1. alpha-alumina (R$\bar{3}$c, rhombohedral), Pt substitutional on Al (Pt$_\text{Al}$), overall spin moment 1 μB when the defect charge is +2, 0 μB when it is +1: DD-r²SCAN mass-weighted displacement ΔQ between the charge states (+2/+1) 1.49 amu^½ Å, largest displacement of an atom between the charge states (+2/+1) 0.20 Å
2. α-quartz SiO2 (P3221), B on Si's site next to P on Si's site, net spin 1 μB at charge -1 and 0 μB at charge -2, in a metastable form at charge -2: HSE06 (remark: one charge is never the lowest (negative U); the pair isn't bound at some charges) mass-weighted displacement ΔQ between the charge states (-1/-2) 4.09 amu^½ Å, largest displacement of an atom between the charge states (-1/-2) 0.59 Å
3. Mg on Ga's site near the interface of amorphous Al2O3 on amorphous InGaZnO4, 0.2 Å into the amorphous InGaZnO4 from interface 2, at a site bonded to 5 O: HSE06 (remark: one site in one model; a metastable level; the glass itself may hold the carrier; involves a charge at which the stack's own anions bond to each other; this method missed its lab check; includes rebonding) mass-weighted displacement ΔQ between the charge states (+1/0) 5.1 amu^½ Å
4. cubic diamond (carbon), As–vacancy pair (V$_\text{C}$–As$_\text{C}$), overall spin moment 2 μB when the defect charge is +1, 1 μB when it is 0: DD-r²SCAN mass-weighted displacement ΔQ between the charge states (+1/0) 0.26 amu^½ Å, largest displacement of an atom between the charge states (+1/0) 0.03 Å
5. zinc-blende gallium phosphide, Pt substitutional on Ga (Pt$_\text{Ga}$), overall spin moment 2 μB when the defect charge is +1, 3 μB when it is 0: r2SCAN (remark: the spin is unsure) mass-weighted displacement ΔQ between the charge states (+1/0) 1.41 amu^½ Å, largest displacement of an atom between the charge states (+1/0) 0.07 Å
6. interstitial N near the interface of HfO2/SiO2 on Si(001) (model 2), 0.3 Å into the amorphous SiO2 from interface 3, the second interface of SiO2 with HfO2, bonded to 1 Hf + 1 O + 1 Si at charge 0, bonded to 1 O + 2 Si at charge -1: HSE06 (remark: one site in one model; one charge is only metastable; its depth differs with its charge; this method missed its lab check; includes rebonding) mass-weighted displacement ΔQ between the charge states (0/-1) 18.1 amu^½ Å
7. periclase (magnesium oxide), Ni substitutional on Mg (Ni$_\text{Mg}$), overall spin moment 0 μB when the defect charge is +2, 1 μB when it is +1: r2SCAN mass-weighted displacement ΔQ between the charge states (+2/+1) 1.41 amu^½ Å, largest displacement of an atom between the charge states (+2/+1) 0.20 Å
8. IGZO (P2/m, monoclinic), Zn–Si complex (Zn$_\text{Ga}$–Si$_\text{Ga}$), ordered cations, spin moment of 1 μB in the +1 charge state and 0 μB in the 0 charge state: HSE06 mass-weighted displacement ΔQ between the charge states (+1/0) 2.86 amu^½ Å, largest displacement of an atom between the charge states (+1/0) 0.15 Å
9. rutile germanium dioxide (P4$_{2}$/mnm, tetragonal), Os substitutional on Ge (Os$_\text{Ge}$), overall spin moment 3 μB when the defect charge is +1, 2 μB when it is 0: HSE06 (remark: the spin is unsure) mass-weighted displacement ΔQ between the charge states (+1/0) 0.96 amu^½ Å, largest displacement of an atom between the charge states (+1/0) 0.05 Å
10. rutile titanium dioxide, Pt substitutional on Ti (Pt$_\text{Ti}$), overall spin moment 2 μB when the defect charge is +2, 1 μB when it is +1: DD-r²SCAN (remark: the spin is unsure; depends on the cell's size) mass-weighted displacement ΔQ between the charge states (+2/+1) 2.31 amu^½ Å, largest displacement of an atom between the charge states (+2/+1) 0.17 Å
11. beta-silicon nitride (P6$_{3}$/m, hexagonal), C substitutional on Si (C$_\text{Si}$), overall spin moment 0 μB when the defect charge is 0, 1 μB when it is -1: r2SCAN (remark: one charge is never the lowest (negative U)) mass-weighted displacement ΔQ between the charge states (0/-1) 3.16 amu^½ Å, largest displacement of an atom between the charge states (0/-1) 0.47 Å
12. interstitial H in the Si$_{3}$N$_{4}$/Si(111) interface region, 5.8 Å into Si, measured from interface 1, 2 Si bonds (q = +1), 1 Si bonds (q = -1): HSE06 (remark: one site in one model; this method missed its lab check; includes rebonding) mass-weighted displacement ΔQ between the charge states (+1/-1) 4.7 amu^½ Å
13. monoclinic HfO2 (P21/c), Sr on Hf's site next to a vacancy of O, on the O site with 3 Hf neighbours at a mean 2.08 Å, net spin 1 μB at charge +1 and 0 μB at charge 0: DD-r²SCAN (remark: one charge is never the lowest (negative U)) mass-weighted displacement ΔQ between the charge states (+1/0) 3.08 amu^½ Å, largest displacement of an atom between the charge states (+1/0) 0.22 Å
14. 3C-silicon carbide (F$\bar{4}$3m, cubic), vanadium substitutional on Si, overall spin moment 0 μB when the defect charge is +1, 1 μB when it is 0: HSE06 mass-weighted displacement ΔQ between the charge states (+1/0) 0.59 amu^½ Å, largest displacement of an atom between the charge states (+1/0) 0.05 Å
15. HfSiO4 (I41/amd), Ni on Hf's site, net spin 2 μB at charge 0 and 3 μB at charge -1: HSE06 mass-weighted displacement ΔQ between the charge states (0/-1) 6.97 amu^½ Å, largest displacement of an atom between the charge states (0/-1) 0.98 Å
16. diamond cubic silicon, Ga–Ga complex (Ga$_\text{Si}$–Ga$_\text{Si}$), overall spin moment 1 μB when the defect charge is -1, 0 μB when it is -2: HISS (remark: the pair isn't bound at some charges) mass-weighted displacement ΔQ between the charge states (-1/-2) 1.75 amu^½ Å, largest displacement of an atom between the charge states (-1/-2) 0.12 Å